Simulation summary

r²SCAN+rVV10 predicts that an isolated (0001)-oriented La$_2$O$_3$ film with 6 cation layers, taken from the hexagonal P-3m1 structure (indexed on a 3.9 × 3.9 × 6.1 Å cell, 2×2 cell, bare, doped with 1 Si for La and 1 N for O per 53 Å² cell, dopants in the outermost cation layer) (remark: not checked against measurements; includes a lasting rearrangement of the host) has a distance between the closest pair of Si and N atoms of 1.73 angstrom and a mean bond-vector change far from the dopant atoms of 0.03 angstrom.